the (100) B$_{2}$IrPt$_{2}$ surface (C2/m, No. 12) (12.1 Å slab) was studied in DFT-r2SCAN, where its mean nearest-neighbour (NN) spacing equals 2.091 Å, its slab thickness d between the centres of the outermost atoms equals 10.40 Å and its shortest nearest-neighbor distance equals 2.000 Å.

Within optB88-vdW, the (010) Cd$_{2}$HgTe$_{3}$ surface (Cc, No. 9) (6.9 Å slab) is found to have an electron affinity χ of 4.07 eV.